First-principles data

| Compound | Case | Method | Remark | Isotropic ²⁹Si hyperfine parameter A$_{iso}$ [MHz] | Anisotropic ²⁹Si hyperfine constant b (A∥ = a + 2b) [MHz] |
|---|---|---|---|---|---|
| 4H-silicon carbide | complex of a substitutional Mg impurity at the Si site and antisite Si on the C sublattice (MgSi–SiC), 4H polytype, charge +1, spin 1/2, on the hexagonal site of Si and the quasi-cubic site of C, about Cs symmetry, nucleus: Si with 4 C at 1.88 to 1.89 Å, 5.0 Å from the atom with the most spin, mean of 2 alike | r2SCAN on HSE06 geometries | this charge is never the stable one; the isotropic part lacks core polarization | -16.0 | -2.51 |